Relaxed structures from a DFT study of Ga at the Σ5 (001) twist grain boundary in bcc Mo

They can include metastable forms and reference structures, such as a clean host or a free molecule. Learned potentials proposed many of the starting structures, and made any amorphous part.

A periodic cell (GaMo163), relaxed in r2SCAN with the first 32 atoms held:
164
Lattice="9.9636 0 0 0 9.9636 0 -1.9842 1.9842 26.1971" pbc="T T T"
Mo 8.542 0.077 0
Mo 5.398 1.915 0
Mo 3.56 5.059 0
Mo 0.416 6.897 0
Mo 2.547 2.244 0.391
Mo 6.412 4.729 0.389
Mo 7.529 7.226 0.391
Mo 1.431 9.711 0.389
Mo 3.637 0.346 1.726
Mo 0.344 1.646 1.73
Mo 8.619 5.328 1.726
Mo 5.326 6.629 1.73
Mo 7.367 2.426 1.924
Mo 4.48 3.487 1.946
Mo 1.596 4.55 1.923
Mo 2.384 7.408 1.924
Mo 9.462 8.469 1.946
Mo 6.578 9.532 1.923
Mo 4.986 2.981 24.251
Mo 1.066 5.079 24.274
Mo 3.925 5.868 24.273
Mo 0.004 7.963 24.251
Mo 6.049 10.062 24.274
Mo -1.057 10.85 24.273
Mo 1.845 2.138 24.471
Mo -1.837 3.827 24.467
Mo 6.827 7.12 24.471
Mo 3.145 8.81 24.467
Mo 6.228 4.914 25.808
Mo -1.239 6.03 25.807
Mo 1.246 9.896 25.808
Mo 3.743 11.012 25.807
Mo 8.489 0.493 3.418
Mo 5.458 1.496 3.412
Mo 2.486 2.451 3.399
Mo 9.466 3.486 3.409
Mo 6.481 4.52 3.396
Mo 3.507 5.476 3.419
Mo 0.476 6.478 3.413
Mo 7.468 7.435 3.401
Mo 4.483 8.466 3.409
Mo 1.499 9.502 3.396
Mo 3.49 0.486 4.945
Mo 0.496 1.503 4.946
Mo 8.472 5.468 4.946
Mo 5.479 6.484 4.944
Mo 7.471 2.487 4.985
Mo 4.486 3.483 5.001
Mo 1.501 4.48 4.992
Mo 2.489 7.47 4.987
Mo 9.467 8.466 5.003
Mo 6.483 9.461 4.995
Mo 5.48 1.491 6.549
Mo 2.492 2.486 6.548
Mo -0.495 3.482 6.544
Mo 6.477 4.484 6.541
Mo 4.491 8.463 6.544
Mo 1.494 9.466 6.542
Mo 3.493 5.47 6.559
Mo 0.498 6.472 6.552
Mo 7.478 7.469 6.553
Mo 8.475 10.454 6.557
Mo 0.497 1.49 8.105
Mo 7.48 2.487 8.108
Mo 8.467 5.479 8.105
Mo 5.483 6.469 8.096
Mo 2.502 7.463 8.107
Mo 3.486 10.457 8.097
Mo 4.488 3.467 8.154
Mo 1.496 4.486 8.15
Mo -0.488 8.455 8.158
Mo 6.483 9.468 8.161
Mo 5.481 1.493 9.674
Mo 2.494 2.512 9.694
Mo -0.478 3.479 9.674
Mo 6.465 4.481 9.677
Mo 3.485 5.433 9.709
Mo 0.511 6.463 9.684
Mo 7.5 7.513 9.713
Mo 4.519 8.447 9.678
Mo 1.491 9.45 9.668
Mo 8.472 10.418 9.702
Mo 3.427 10.371 11.139
Mo 0.491 1.491 11.166
Mo 7.565 2.551 11.172
Mo 8.384 5.411 11.175
Mo 5.497 6.463 11.15
Mo 2.615 7.508 11.172
Mo 4.624 3.312 11.376
Mo 1.352 4.608 11.377
Mo -0.278 8.299 11.388
Mo 6.285 9.639 11.411
Mo 2.402 2.671 12.691
Mo 3.551 5.196 12.714
Mo 7.443 7.735 12.687
Mo 8.529 10.229 12.697
Mo -0.531 3.164 13.034
Mo 6.406 4.913 13.105
Ga 1.36 9.83 13.102
Mo 4.67 7.93 13.168
Mo 6.7 2.049 13.478
Mo -0.737 5.947 13.503
Mo 1.771 7.028 13.494
Mo 4.162 10.871 13.504
Mo 4.82 3.119 14.822
Mo 1.165 4.799 14.79
Mo -0.158 8.177 14.813
Mo 6.099 9.823 14.82
Mo 7.962 4 15.046
Mo 4.05 6.065 15.024
Mo 6.914 6.889 15.02
Mo 2.989 8.954 15.028
Mo -0.959 11.08 15.021
Mo 1.909 1.931 15.059
Mo 6.934 1.987 16.488
Mo -0.018 3.02 16.517
Mo 2.991 3.984 16.516
Mo 5.981 4.966 16.519
Mo -0.953 6.002 16.486
Mo 1.956 6.976 16.495
Mo 4.979 7.988 16.521
Mo 7.961 8.976 16.507
Mo 0.985 9.957 16.526
Mo 4.009 10.96 16.504
Mo 4.965 2.99 18.042
Mo 1.003 4.986 18.037
Mo -0.009 7.978 18.038
Mo 5.985 9.963 18.046
Mo 1.992 1.989 18.1
Mo 7.968 3.985 18.102
Mo 3.988 5.983 18.089
Mo 6.978 6.969 18.092
Mo 2.989 8.965 18.092
Mo -1.001 10.968 18.089
Mo 6.97 1.995 19.636
Mo 2.99 3.983 19.646
Mo -0.996 5.98 19.644
Mo 1.99 6.976 19.639
Mo 7.971 8.965 19.644
Mo 3.986 10.958 19.649
Mo 0 2.993 19.652
Mo 5.983 4.978 19.657
Mo 4.982 7.971 19.652
Mo 1.001 9.96 19.655
Mo 4.983 2.988 21.195
Mo 0.997 4.985 21.2
Mo 3.986 5.972 21.211
Mo 0.002 7.969 21.193
Mo 5.98 9.967 21.204
Mo -0.994 10.954 21.21
Mo 1.985 1.991 21.251
Mo 7.984 3.98 21.254
Mo 6.968 6.973 21.25
Mo 3.002 8.961 21.252
Mo 6.975 2.009 22.778
Mo 0.003 2.985 22.789
Mo 2.995 3.96 22.784
Mo 6.019 4.983 22.801
Mo -1.029 5.97 22.797
Mo 1.993 6.991 22.78
Mo 4.985 7.968 22.789
Mo 7.977 8.941 22.784
Mo 1.037 9.964 22.8
Mo 3.95 10.951 22.798

A periodic cell (GaMo163), relaxed in r2SCAN with the first 32 atoms held:
164
Lattice="9.9636 0 0 0 9.9636 0 -1.9842 1.9842 26.1971" pbc="T T T"
Mo 8.542 0.077 0
Mo 5.398 1.915 0
Mo 3.56 5.059 0
Mo 0.416 6.897 0
Mo 2.547 2.244 0.391
Mo 6.412 4.729 0.389
Mo 7.529 7.226 0.391
Mo 1.431 9.711 0.389
Mo 3.637 0.346 1.726
Mo 0.344 1.646 1.73
Mo 8.619 5.328 1.726
Mo 5.326 6.629 1.73
Mo 7.367 2.426 1.924
Mo 4.48 3.487 1.946
Mo 1.596 4.55 1.923
Mo 2.384 7.408 1.924
Mo 9.462 8.469 1.946
Mo 6.578 9.532 1.923
Mo 4.986 2.981 24.251
Mo 1.066 5.079 24.274
Mo 3.925 5.868 24.273
Mo 0.004 7.963 24.251
Mo 6.049 10.062 24.274
Mo -1.057 10.85 24.273
Mo 1.845 2.138 24.471
Mo -1.837 3.827 24.467
Mo 6.827 7.12 24.471
Mo 3.145 8.81 24.467
Mo 6.228 4.914 25.808
Mo -1.239 6.03 25.807
Mo 1.246 9.896 25.808
Mo 3.743 11.012 25.807
Mo 8.485 0.494 3.419
Mo 5.455 1.498 3.412
Mo 2.482 2.453 3.4
Mo 9.461 3.487 3.41
Mo 6.476 4.521 3.396
Mo 3.504 5.478 3.417
Mo 0.472 6.479 3.413
Mo 7.463 7.435 3.399
Mo 4.48 8.469 3.409
Mo 1.496 9.505 3.395
Mo 3.484 0.488 4.947
Mo 0.491 1.506 4.944
Mo 8.466 5.471 4.946
Mo 5.472 6.487 4.946
Mo 7.465 2.491 4.985
Mo 4.481 3.487 4.999
Mo 1.495 4.484 4.993
Mo 2.483 7.473 4.985
Mo 9.461 8.469 5.004
Mo 6.476 9.466 4.996
Mo 9.464 3.487 6.546
Mo 6.47 4.487 6.54
Mo 0.489 6.479 6.549
Mo 7.467 7.474 6.549
Mo 4.481 8.469 6.547
Mo 1.484 9.471 6.538
Mo 5.471 1.497 6.551
Mo 2.485 2.493 6.552
Mo 3.485 5.477 6.556
Mo 8.463 10.459 6.561
Mo 0.489 1.499 8.096
Mo 7.471 2.488 8.111
Mo 8.457 5.479 8.101
Mo 5.474 6.479 8.104
Mo 2.487 7.474 8.103
Mo 3.472 10.468 8.101
Mo 4.481 3.479 8.154
Mo 1.489 4.498 8.153
Mo -0.507 8.462 8.163
Mo 6.465 9.474 8.156
Mo 5.466 1.505 9.683
Mo 2.492 2.532 9.707
Mo -0.486 3.485 9.684
Mo 6.457 4.487 9.671
Mo 3.483 5.453 9.698
Mo 0.495 6.474 9.674
Mo 7.468 7.511 9.698
Mo 4.486 8.481 9.673
Mo 1.459 9.484 9.67
Mo 8.439 10.416 9.717
Mo 2.547 7.555 11.135
Mo 0.482 1.503 11.15
Mo 7.557 2.555 11.174
Mo 8.374 5.415 11.175
Mo 5.488 6.476 11.163
Mo 3.36 10.416 11.176
Mo 4.629 3.353 11.376
Mo 1.353 4.655 11.38
Mo -0.306 8.291 11.407
Mo 6.255 9.631 11.39
Mo 2.43 2.771 12.711
Mo 3.583 5.292 12.693
Mo 7.415 7.703 12.693
Mo 8.5 10.195 12.687
Mo -0.422 3.052 13.103
Mo 6.504 4.816 13.052
Ga 4.621 8.095 13.103
Mo 1.314 10 13.171
Mo 6.723 2.019 13.5
Mo -0.716 5.918 13.479
Mo 1.826 7.059 13.501
Mo 4.214 10.9 13.496
Mo 4.824 3.156 14.799
Mo 1.163 4.845 14.817
Mo -0.114 8.102 14.824
Mo 6.143 9.752 14.808
Mo 1.936 1.899 15.023
Mo 7.986 3.965 15.044
Mo 6.945 6.847 15.019
Mo 2.996 8.975 15.029
Mo -0.929 11.037 15.02
Mo 4.072 6.032 15.06
Mo 6.937 1.961 16.483
Mo 0.005 2.998 16.512
Mo 2.995 3.98 16.515
Mo 6.003 4.944 16.522
Mo -0.949 5.976 16.492
Mo 1.975 6.968 16.501
Mo 5 7.97 16.52
Mo 7.988 8.951 16.506
Mo 1.005 9.941 16.525
Mo 4.029 10.95 16.501
Mo 4.981 2.978 18.035
Mo 1.018 4.974 18.045
Mo -0.002 7.965 18.043
Mo 5.992 9.95 18.042
Mo 1.998 1.978 18.096
Mo 7.981 3.975 18.101
Mo 3.994 5.971 18.093
Mo 6.987 6.956 18.096
Mo 2.996 8.959 18.093
Mo -0.993 10.955 18.085
Mo 6.979 1.983 19.636
Mo 2.997 3.974 19.646
Mo -0.988 5.969 19.645
Mo 1.996 6.97 19.641
Mo 4.988 7.964 19.648
Mo 7.979 8.955 19.644
Mo 3.993 10.951 19.648
Mo 0.005 2.983 19.651
Mo 5.989 4.967 19.658
Mo 1.006 9.954 19.657
Mo 4.989 2.981 21.193
Mo 1.002 4.979 21.203
Mo 3.991 5.966 21.211
Mo 6.97 6.967 21.249
Mo 0.006 7.963 21.197
Mo 5.984 9.96 21.2
Mo -0.992 10.948 21.21
Mo 1.99 1.986 21.251
Mo 7.988 3.974 21.254
Mo 3.005 8.956 21.252
Mo 6.976 2.005 22.779
Mo 0.005 2.982 22.79
Mo 2.998 3.956 22.784
Mo 6.022 4.979 22.802
Mo -1.028 5.966 22.797
Mo 1.996 6.987 22.78
Mo 4.987 7.963 22.788
Mo 7.979 8.939 22.785
Mo 1.039 9.959 22.8
Mo 3.954 10.946 22.797

A slab (GaMo163), relaxed in r2SCAN with the first 32 atoms held:
164
Lattice="9.9636 0 0 0 9.9636 0 0 0 38.3" pbc="T T F"
Mo 6.091 0.108 15.738
Mo 8.925 0.887 15.743
Mo 5.013 2.987 15.703
Mo 1.109 5.09 15.738
Mo 3.943 5.869 15.743
Mo 0.031 7.969 15.703
Mo 1.841 2.189 15.95
Mo 8.189 3.787 15.952
Mo 6.823 7.171 15.95
Mo 3.207 8.769 15.952
Mo 3.747 1.057 17.239
Mo 6.282 4.921 17.241
Mo 8.729 6.039 17.239
Mo 1.3 9.903 17.241
Mo 6.525 2.136 17.725
Mo 3.495 3.86 17.706
Mo 1.543 7.118 17.725
Mo 8.477 8.842 17.706
Mo 9.441 1.721 18.032
Mo 0.591 4.265 18.031
Mo 4.458 6.703 18.032
Mo 5.572 9.247 18.031
Mo 1.653 2.368 19.405
Mo 8.374 3.621 19.4
Mo 6.635 7.35 19.405
Mo 3.392 8.603 19.4
Mo 7.506 0.505 19.589
Mo 4.61 1.551 19.585
Mo 5.417 4.436 19.588
Mo 2.524 5.487 19.589
Mo 9.592 6.533 19.585
Mo 0.435 9.418 19.588
Ga 6.007 9.953 6.388
Mo 8.878 0.951 6.544
Mo 1.988 2.203 6.53
Mo 5.057 2.818 6.534
Mo 8.124 4.239 6.497
Mo 0.858 4.821 6.5
Mo 6.951 6.899 6.548
Mo 0.172 7.954 6.542
Mo 4.002 5.982 6.56
Mo 3.065 9.016 6.561
Mo 1.03 0.007 7.88
Mo 4.005 1.01 7.941
Mo 7.006 1.998 7.94
Mo 0.013 2.966 7.939
Mo 3.036 4.009 7.921
Mo 5.988 4.984 7.898
Mo 2.034 6.989 7.919
Mo 4.995 7.952 7.929
Mo 8.033 8.967 7.917
Mo 9.005 6.02 7.962
Mo 5.013 2.993 9.548
Mo 7.995 3.995 9.539
Mo 1.029 4.992 9.544
Mo 6.008 9.961 9.493
Mo 8.997 0.987 9.553
Mo 2.018 1.997 9.552
Mo 4.023 5.976 9.567
Mo 7.002 6.983 9.569
Mo 0.047 7.992 9.551
Mo 3.022 8.974 9.567
Mo 1.034 0.008 11.093
Mo 4.018 1.001 11.102
Mo 7.007 1.992 11.089
Mo 0.02 2.993 11.095
Mo 3.023 3.98 11.092
Mo 6.015 4.98 11.097
Mo 8.994 5.995 11.113
Mo 2.028 6.982 11.094
Mo 5.012 7.972 11.094
Mo 8.005 8.968 11.087
Mo 6.009 0.014 12.652
Mo 9.002 0.99 12.678
Mo 2.016 2.001 12.717
Mo 5.013 2.993 12.667
Mo 8.014 3.98 12.714
Mo 1.026 4.995 12.673
Mo 4.021 5.974 12.68
Mo 6.996 6.979 12.725
Mo 0.03 7.977 12.665
Mo 3.032 8.965 12.725
Mo 7.005 2.012 14.225
Mo 0.033 2.993 14.22
Mo 3.024 3.966 14.227
Mo 2.024 6.996 14.229
Mo 5.016 7.975 14.223
Mo 8.007 8.948 14.226
Mo 1.069 0.011 14.254
Mo 3.979 0.99 14.257
Mo 6.053 4.99 14.254
Mo 8.957 5.97 14.259
Mo 2.523 0.504 21.052
Mo 9.501 1.537 21.055
Mo 6.527 2.494 21.066
Mo 3.5 3.496 21.064
Mo 0.528 4.455 21.055
Mo 7.505 5.486 21.052
Mo 4.519 6.518 21.055
Mo 1.545 7.476 21.066
Mo 8.482 8.478 21.064
Mo 5.511 9.437 21.055
Mo 1.529 2.488 22.622
Mo 8.5 3.503 22.623
Mo 6.511 7.47 22.622
Mo 3.518 8.485 22.623
Mo 7.504 0.505 22.659
Mo 4.518 1.502 22.659
Mo 5.51 4.49 22.658
Mo 2.522 5.487 22.659
Mo 9.5 6.484 22.659
Mo 0.528 9.472 22.659
Mo 2.522 0.503 24.198
Mo 9.498 1.506 24.198
Mo 6.512 2.498 24.197
Mo 3.519 3.491 24.203
Mo 0.532 4.49 24.197
Mo 7.504 5.485 24.198
Mo 4.516 6.488 24.198
Mo 1.531 7.48 24.197
Mo 8.501 8.473 24.203
Mo 5.514 9.472 24.197
Mo 7.503 0.508 25.805
Mo 4.523 1.503 25.804
Mo 1.529 2.497 25.783
Mo 8.499 3.492 25.796
Mo 5.513 4.489 25.803
Mo 2.521 5.49 25.805
Mo 9.505 6.485 25.804
Mo 6.511 7.479 25.783
Mo 3.517 8.474 25.796
Mo 0.531 9.47 25.803
Mo 2.523 0.495 27.345
Mo 9.488 1.502 27.343
Mo 6.51 2.498 27.318
Mo 3.53 3.493 27.346
Mo 0.531 4.501 27.343
Mo 7.505 5.477 27.346
Mo 4.507 6.484 27.343
Mo 1.529 7.479 27.318
Mo 8.512 8.475 27.346
Mo 5.513 9.483 27.343
Mo 1.528 2.496 28.901
Mo 6.509 7.478 28.901
Mo 7.486 0.514 28.983
Mo 4.527 1.522 28.985
Mo 8.494 3.475 28.984
Mo 5.533 4.481 28.983
Mo 2.504 5.496 28.983
Mo 9.508 6.504 28.985
Mo 3.512 8.457 28.984
Mo 0.551 9.463 28.983
Mo 6.511 2.5 30.325
Mo 1.53 7.482 30.325
Mo 2.537 0.636 30.423
Mo 9.628 1.488 30.422
Mo 3.39 3.509 30.425
Mo 0.517 4.362 30.422
Mo 7.519 5.618 30.424
Mo 4.647 6.47 30.422
Mo 8.372 8.491 30.425
Mo 5.499 9.344 30.421
Mo 1.528 2.501 31.808
Mo 6.51 7.482 31.808

A slab (GaMo163), relaxed in r2SCAN with the first 32 atoms held:
164
Lattice="9.9636 0 0 0 9.9636 0 0 0 38.3" pbc="T T F"
Mo 6.091 0.108 15.738
Mo 8.925 0.887 15.743
Mo 5.013 2.987 15.703
Mo 1.109 5.09 15.738
Mo 3.943 5.869 15.743
Mo 0.031 7.969 15.703
Mo 1.841 2.189 15.95
Mo 8.189 3.787 15.952
Mo 6.823 7.171 15.95
Mo 3.207 8.769 15.952
Mo 3.747 1.057 17.239
Mo 6.282 4.921 17.241
Mo 8.729 6.039 17.239
Mo 1.3 9.903 17.241
Mo 6.525 2.136 17.725
Mo 3.495 3.86 17.706
Mo 1.543 7.118 17.725
Mo 8.477 8.842 17.706
Mo 9.441 1.721 18.032
Mo 0.591 4.265 18.031
Mo 4.458 6.703 18.032
Mo 5.572 9.247 18.031
Mo 1.653 2.368 19.405
Mo 8.374 3.621 19.4
Mo 6.635 7.35 19.405
Mo 3.392 8.603 19.4
Mo 7.506 0.505 19.589
Mo 4.61 1.551 19.585
Mo 5.417 4.436 19.588
Mo 2.524 5.487 19.589
Mo 9.592 6.533 19.585
Mo 0.435 9.418 19.588
Ga 2.032 2.003 6.394
Mo 9.136 1.042 6.545
Mo 1.075 5.112 6.537
Mo 7.148 7.16 6.503
Mo 9.874 7.716 6.496
Mo 2.983 9.15 6.535
Mo 6.036 9.747 6.521
Mo 4.964 2.963 6.56
Mo 7.897 3.985 6.551
Mo 4.052 5.964 6.558
Mo 1.031 0.003 7.948
Mo 4.036 0.986 7.943
Mo 7.01 1.999 7.879
Mo 0.005 2.997 7.91
Mo 3.044 4.01 7.929
Mo 6.006 4.973 7.92
Mo 2.05 6.986 7.901
Mo 5.001 7.952 7.923
Mo 8.022 8.999 7.942
Mo 8.994 5.94 7.963
Mo 6.017 0.006 9.538
Mo 2.03 2.008 9.505
Mo 0.043 7.966 9.524
Mo 9.007 1.007 9.553
Mo 5.019 2.988 9.554
Mo 7.993 3.971 9.57
Mo 1.035 4.984 9.554
Mo 4.019 5.978 9.567
Mo 7.007 6.975 9.554
Mo 3.026 8.969 9.564
Mo 1.036 0.007 11.103
Mo 4.013 0.998 11.104
Mo 7.008 1.992 11.083
Mo 0.034 2.99 11.086
Mo 3.026 3.987 11.093
Mo 6.014 4.98 11.105
Mo 8.999 5.968 11.114
Mo 2.027 6.984 11.087
Mo 5.018 7.978 11.094
Mo 8.02 8.966 11.096
Mo 6.011 0.009 12.67
Mo 9.003 0.99 12.678
Mo 2.018 1.997 12.7
Mo 5.016 2.992 12.669
Mo 8.018 3.979 12.723
Mo 1.029 4.995 12.676
Mo 4.019 5.968 12.68
Mo 6.999 6.979 12.72
Mo 0.033 7.974 12.657
Mo 3.034 8.963 12.723
Mo 7.007 2.011 14.225
Mo 0.035 2.99 14.219
Mo 3.025 3.965 14.228
Mo 2.024 6.995 14.224
Mo 5.018 7.973 14.221
Mo 8.01 8.946 14.229
Mo 1.072 0.01 14.256
Mo 3.977 0.987 14.258
Mo 6.053 4.989 14.258
Mo 8.961 5.968 14.261
Mo 2.523 0.503 21.051
Mo 9.501 1.536 21.055
Mo 6.527 2.493 21.066
Mo 3.5 3.495 21.064
Mo 0.528 4.454 21.054
Mo 7.505 5.485 21.051
Mo 4.519 6.518 21.054
Mo 1.545 7.475 21.066
Mo 8.482 8.477 21.064
Mo 5.51 9.436 21.055
Mo 1.528 2.487 22.622
Mo 8.5 3.502 22.622
Mo 6.51 7.469 22.621
Mo 3.518 8.484 22.622
Mo 7.503 0.504 22.659
Mo 4.518 1.501 22.659
Mo 5.509 4.489 22.658
Mo 2.522 5.486 22.658
Mo 9.499 6.483 22.659
Mo 0.527 9.471 22.658
Mo 2.521 0.502 24.197
Mo 9.497 1.505 24.197
Mo 6.512 2.497 24.196
Mo 3.518 3.49 24.203
Mo 0.531 4.489 24.197
Mo 7.503 5.484 24.197
Mo 4.515 6.487 24.197
Mo 1.53 7.479 24.196
Mo 8.5 8.472 24.203
Mo 5.513 9.47 24.197
Mo 7.502 0.507 25.804
Mo 4.522 1.502 25.803
Mo 1.528 2.496 25.782
Mo 8.497 3.491 25.796
Mo 5.512 4.487 25.803
Mo 2.52 5.489 25.804
Mo 9.504 6.483 25.803
Mo 6.51 7.478 25.782
Mo 3.516 8.473 25.796
Mo 0.53 9.469 25.803
Mo 2.522 0.494 27.345
Mo 9.487 1.501 27.342
Mo 6.509 2.497 27.318
Mo 3.53 3.492 27.345
Mo 0.53 4.5 27.342
Mo 7.504 5.476 27.345
Mo 4.505 6.483 27.342
Mo 1.527 7.479 27.318
Mo 8.511 8.474 27.345
Mo 5.512 9.482 27.342
Mo 1.526 2.495 28.9
Mo 6.508 7.477 28.9
Mo 7.485 0.513 28.982
Mo 4.525 1.521 28.984
Mo 8.493 3.474 28.983
Mo 5.532 4.48 28.983
Mo 2.503 5.495 28.982
Mo 9.507 6.503 28.984
Mo 3.511 8.456 28.983
Mo 0.55 9.462 28.983
Mo 6.511 2.499 30.324
Mo 1.529 7.481 30.324
Mo 2.537 0.635 30.422
Mo 9.627 1.488 30.422
Mo 3.389 3.509 30.424
Mo 0.516 4.362 30.42
Mo 7.519 5.617 30.422
Mo 4.645 6.469 30.422
Mo 8.371 8.491 30.424
Mo 5.498 9.344 30.42
Mo 1.526 2.5 31.806
Mo 6.508 7.481 31.806

A slab (GaMo163), relaxed in r2SCAN with the first 32 atoms held:
164
Lattice="9.9636 0 0 0 9.9636 0 0 0 38.3" pbc="T T F"
Mo 6.091 0.108 15.738
Mo 8.925 0.887 15.743
Mo 5.013 2.987 15.703
Mo 1.109 5.09 15.738
Mo 3.943 5.869 15.743
Mo 0.031 7.969 15.703
Mo 1.841 2.189 15.95
Mo 8.189 3.787 15.952
Mo 6.823 7.171 15.95
Mo 3.207 8.769 15.952
Mo 3.747 1.057 17.239
Mo 6.282 4.921 17.241
Mo 8.729 6.039 17.239
Mo 1.3 9.903 17.241
Mo 6.525 2.136 17.725
Mo 3.495 3.86 17.706
Mo 1.543 7.118 17.725
Mo 8.477 8.842 17.706
Mo 9.441 1.721 18.032
Mo 0.591 4.265 18.031
Mo 4.458 6.703 18.032
Mo 5.572 9.247 18.031
Mo 1.653 2.368 19.405
Mo 8.374 3.621 19.4
Mo 6.635 7.35 19.405
Mo 3.392 8.603 19.4
Mo 7.506 0.505 19.589
Mo 4.61 1.551 19.585
Mo 5.417 4.436 19.588
Mo 2.524 5.487 19.589
Mo 9.592 6.533 19.585
Mo 0.435 9.418 19.588
Mo 8.777 1.11 6.5
Mo 2.244 1.885 6.504
Mo 4.791 3.1 6.501
Mo 8.225 3.881 6.504
Mo 0.804 5.092 6.501
Mo 4.241 5.869 6.501
Mo 6.784 7.079 6.504
Mo 0.254 7.859 6.502
Mo 2.801 9.075 6.504
Mo 6.231 9.851 6.5
Mo 1.015 0.008 7.944
Mo 4.03 0.988 7.944
Mo 6.991 2 7.941
Mo 0.046 2.981 7.94
Mo 3.006 3.991 7.943
Mo 6.023 4.975 7.946
Mo 8.986 5.985 7.946
Mo 2.039 6.969 7.943
Mo 5 7.98 7.94
Mo 8.018 8.96 7.941
Mo 6.012 0.002 9.538
Mo 8.997 0.995 9.538
Mo 2.027 1.992 9.55
Mo 5.01 2.989 9.534
Mo 8.005 3.983 9.549
Mo 1.024 4.986 9.538
Mo 4.022 5.974 9.538
Mo 7.004 6.977 9.549
Mo 0.036 7.971 9.534
Mo 3.019 8.968 9.55
Mo 1.033 -0.001 11.111
Mo 4.014 0.997 11.11
Mo 7.004 1.995 11.098
Mo 0.033 2.989 11.098
Mo 3.022 3.982 11.099
Mo 6.016 4.98 11.109
Mo 8.994 5.979 11.109
Mo 2.024 6.977 11.099
Mo 5.014 7.971 11.098
Mo 8.006 8.965 11.098
Mo 6.011 0.007 12.674
Mo 8.999 0.989 12.675
Mo 2.016 1.997 12.721
Mo 5.013 2.99 12.665
Mo 8.015 3.981 12.721
Mo 1.025 4.992 12.673
Mo 4.022 5.967 12.673
Mo 6.995 6.978 12.72
Mo 0.034 7.969 12.665
Mo 3.03 8.963 12.721
Mo 7.006 2.013 14.229
Mo 0.033 2.987 14.222
Mo 3.025 3.965 14.23
Mo 2.024 6.994 14.23
Mo 5.015 7.972 14.222
Mo 8.006 8.947 14.229
Mo 1.072 0.007 14.261
Mo 3.976 0.988 14.26
Mo 6.051 4.991 14.26
Mo 8.961 5.968 14.259
Mo 2.522 0.503 21.051
Mo 9.501 1.534 21.057
Mo 6.527 2.493 21.066
Mo 3.501 3.497 21.066
Mo 0.529 4.454 21.053
Mo 7.506 5.486 21.055
Mo 4.518 6.519 21.053
Mo 1.544 7.475 21.071
Mo 8.482 8.477 21.063
Mo 5.51 9.437 21.057
Mo 1.53 2.488 22.622
Mo 8.501 3.503 22.618
Mo 6.511 7.469 22.621
Mo 3.517 8.484 22.621
Mo 7.506 0.505 22.655
Mo 4.519 1.5 22.656
Mo 5.51 4.488 22.654
Mo 2.524 5.487 22.657
Mo 9.504 6.484 22.657
Mo 0.53 9.471 22.657
Mo 2.522 0.502 24.196
Mo 9.497 1.503 24.199
Mo 6.513 2.498 24.195
Mo 3.521 3.494 24.205
Mo 0.534 4.489 24.195
Mo 7.507 5.483 24.2
Mo 4.516 6.489 24.197
Mo 1.531 7.479 24.22
Mo 8.501 8.471 24.202
Mo 5.512 9.471 24.2
Mo 7.513 0.508 25.801
Mo 4.525 1.494 25.799
Mo 1.53 2.497 25.786
Mo 8.499 3.5 25.792
Mo 5.506 4.488 25.799
Mo 2.52 5.489 25.801
Mo 9.507 6.488 25.8
Mo 6.512 7.479 25.785
Mo 3.517 8.47 25.793
Mo 0.535 9.47 25.8
Mo 2.526 0.497 27.339
Mo 9.488 1.506 27.336
Mo 6.511 2.498 27.316
Mo 3.533 3.488 27.339
Mo 0.531 4.499 27.336
Mo 7.502 5.476 27.339
Mo 4.512 6.482 27.337
Mo 8.51 8.476 27.34
Mo 5.519 9.483 27.336
Mo 1.531 7.48 27.385
Mo 1.53 2.496 28.903
Mo 6.511 7.478 28.903
Mo 7.487 0.499 28.987
Mo 4.513 1.521 28.989
Mo 8.511 3.475 28.987
Mo 5.536 4.496 28.987
Mo 2.522 5.445 28.96
Mo 9.458 6.49 28.961
Mo 3.565 8.471 28.961
Mo 0.537 9.515 28.961
Mo 6.516 2.499 30.328
Mo 2.496 0.568 30.42
Mo 9.598 1.556 30.415
Mo 3.424 3.441 30.418
Mo 0.563 4.429 30.417
Mo 7.455 5.584 30.417
Mo 4.581 6.512 30.42
Ga 1.53 7.479 30.427
Mo 8.441 8.447 30.423
Mo 5.566 9.375 30.414
Mo 1.529 2.5 31.782
Mo 6.511 7.481 31.782
